## NaPt4Si4 [I422]
r2SCAN results
magnetic moment: 0.00 Bohr magnetons per atom

## Li17RhTa18O36 [P-3m1]
HSEsol results
calculated band gap: 2.52 eV